First-principles data

With AM05, we obtain for Y2NiZn (P4/mmm) a density of states N(E) averaged over approximately EF ± 0.2 eV of 0.609 states/eV per atom and a ⟨vF⟩ of 4.302 10⁵ m/s.